{"compound": "wurtzite GaN", "system": "defect pair of indium replacing gallium and silicon replacing gallium, defect charge of +1", "method": "r²SCAN", "average net Bader charge of 4 gallium atoms at a distance of 4.2 Å from the defect centre [e]": 1.62, "QTAIM charge of a single Ga atom 4.8 Å away from the defect centre [e]": 1.62}